Computed values

Ni2InSn3 (P-4m2); PBEsol; atomic volume 20 Å³ per atom